alpha-Al<sub>2</sub>O<sub>3</sub>, Zr<sub>Al</sub>-H<sub>i</sub> pair, charge -1, spin 1/2, about C1 symmetry, nucleus: Zr with 1 H at 1.77 Å and 6 O at 2.07 to 2.22 Å, part of the defect and with the most spin by HSE06 hybrid DFT (remark: hardly checked against measurements for such a metal; much of the isotropic part may be the PAW potential's error; the isotropic part is numerically unsure by about 3 MHz; the orbital term is left out, and may be large; the isotropic part lacks core polarization) => principal ⁹¹Zr hyperfine value (smallest in size) 102 MHz, principal ⁹¹Zr hyperfine value (middle in size) 110 MHz, principal ⁹¹Zr hyperfine value (largest in size) 181 MHz
monoclinic ZrO2 (P21/c), Cl on O's site next to Sc on Zr's site, charge -1, spin 1/2, on the O site with 3 Zr at a mean 2.09 Å, about C1 symmetry, nucleus: Zr with 7 O at 2.03 to 2.30 Å, 4.0 Å from the atom with the most spin by HSE06 hybrid DFT (remark: hardly checked against measurements for such a metal; much of the isotropic part may be the PAW potential's error; the isotropic part is numerically unsure by about 3 MHz; the orbital term is left out, and may be large; the isotropic part lacks core polarization) => principal ⁹¹Zr hyperfine value (smallest in size) 4.04 MHz, principal ⁹¹Zr hyperfine value (middle in size) 4.25 MHz, principal ⁹¹Zr hyperfine value (largest in size) 6.49 MHz
ordered Hf<sub>0.5</sub>Zr<sub>0.5</sub>O<sub>2</sub> (Pc), C<sub>O</sub>-C<sub>O</sub> pair, polar orthorhombic phase, Hf and Zr in alternate (001) planes, charge +1, spin 1/2, on the O site with 2 Hf and 2 Zr at a mean 2.19 Å and the O site with 2 Hf and 2 Zr at a mean 2.19 Å, about C1 symmetry, nucleus: Zr with 6 O at 1.97 to 2.43 Å and 2 C at 2.28 to 2.32 Å, 2.28 Å from the atom with the most spin by HSE06 hybrid DFT (remark: hardly checked against measurements for such a metal; this charge is never the stable one; much of the isotropic part may be the PAW potential's error; the isotropic part is numerically unsure by about 3 MHz; the orbital term is left out, and may be large; the isotropic part lacks core polarization) => principal ⁹¹Zr hyperfine value (smallest in size) 14.1 MHz, principal ⁹¹Zr hyperfine value (middle in size) 29.1 MHz, principal ⁹¹Zr hyperfine value (largest in size) 38.6 MHz